Formula	Space group	Case	Theory	Remark	Equilibrium activation energy Q for diffusion via Sc vacancies in the Sc-rich limit, measured from its lowest-energy site [eV]	Equilibrium Ea for Sc-vacancy-assisted diffusion from the ground-state site, Al-rich [eV]
ScAl	#221	solute Ir atoms, element-rich limits at μi = μi(pure element) or where a vacancy formation energy reaches zero, other compounds neglected	optB86b-vdW on r2SCAN geometries	the same calculation in r2SCAN missed its lab check; may not be converged with the cell's size; this route is in doubt	4.27	1.42